Computed values

orthorhombic NiYCa (#63) (partner: Ru(0001), face: (0 1 0)) was studied in a learned potential, on a structure that it relaxed and DFT didn't, where its work of adhesion to Ru(0001) from a machine-learning potential (structure relaxed with the potential, not with DFT) equals 2.26 J m-2, its ratio of work of adhesion to work of cohesion for the interface with Ru(0001) (relaxed and evaluated with a machine-learning interatomic potential, without DFT relaxation) equals 0.347 and its γ_int with Ru(0001) (MLIP energy and relaxation, not DFT-relaxed) equals 1.48 J m-2.